Compound & Symmetry & Case & Theory & Remark & Result \\
\hline
CaNiCoC2 & I-4m2 & - & HISS & without LO-TO splitting & highest zone-center phonon frequency 621 cm⁻¹ \\
monoclinic BiVSe4 & C2/m & using the BiTaSe4 cell parameters & r²SCAN+D3(BJ) & - & net magnetic moment 0.10 μB per atom \\